Simulation summary

Formula; Space group; System; Functional; Remark; Energy of cleavage [J/m2]
Ga2 S1 Se1; #160; two-dimensional (2D) nanosheet, 3L; PET-OMAD-S+D3(BJ) (machine-learned potential); -; 0.48
zirconium tin sulfide ZrSnS4; #10; two-dimensional (2D) nanosheet, 2L; r2SCAN+rVV10; -; 0.28
manganese bismuth telluride MnBi2Te4; #166; two-dimensional (2D) nanosheet, 2L; PBE+D3(BJ); -; 0.45
tin platinum sulfide SnPt2S6; #12; two-dimensional (2D) nanosheet, 1L nanosheet; r2SCAN+D3(BJ); -; 0.32
gold thallium iodide AuTlI4; #14; two-dimensional (2D) nanosheet, 1L nanosheet; rev-vdW-DF2; -; 0.21
orthorhombic GeSe; -; two-dimensional (2D) nanosheet, 1L nanosheet; DFT-LDA; doubtful; 0.41
Bi1 S3 Sb1; #160; two-dimensional (2D) nanosheet, 3L; DFT-LDA; -; 0.32
Ni2 S1 Se1; #99; two-dimensional (2D) nanosheet, 1L nanosheet; rev-vdW-DF2; doubtful; 0.51